We ran PBE+D4 on Te on the P site (site 2 of 3) in Al4P3As [R3m] (1/12 substitution) (remark: doubtful: it includes the strain energy of another functional's geometry) and found that its energy of substitution is 1.41 eV.